(Sc, P)-codoped t-HfO2 (P42/nmc) with dopants on 9.38% and 9.38% of cation sites, respectively, stress-free, one quasi-random Hf26Sc3P3O64 cell by r2SCAN+rVV10 (remark: this method missed its lab check; the tetragonal cell is distorted, and is tetragonal only on average; the cell is held, and may deform if free) => mean static permittivity (at fixed strain) 32.0, lowest principal static permittivity (at fixed strain) 21.8, middle principal static permittivity (at fixed strain) 31.4, highest principal static permittivity (at fixed strain) 42.9
amorphous In-Ga-Zn-O (In:Ga:Zn = 4:1:1), O atom (neighbours In at 2.10 Å (which has 4 O), Zn at 2.13 Å (5 O), In at 2.27 Å (6 O), In at 2.29 Å (4 O); 3.31 Å from the defect) at an O vacancy holding one H (charge 0; as H on metal; the missing O was bonded to 2 In, 1 Ga and 1 Zn; nearest metals Zn at 1.9 Å, In at 1.9 Å, Zn at 2.7 Å, In at 2.7 Å and In at 3.5 Å) by HSE06 on r2SCAN geometries (remark: a learned potential made the glass; it may ionize in a larger cell; this form is never the stable one in HSE06) => net s spin on the atom (in its PAW sphere) 0.008 electrons, net p spin on the atom (in its PAW sphere) 0.049 electrons